DFT results

carborundum (SiC) [P6$_{3}$mc], wurtzite-type, sheared along [1$\bar{1}$00] on (0001) with the remaining stresses relaxed to zero
functional: r²SCAN
shortest interatomic distance d(Si–C) at the highest stress for pairs that were neighbours before straining: 1.83 angstrom
maximum Si–C bond length at peak stress (bonds as defined in the unstrained crystal): 2.03 angstrom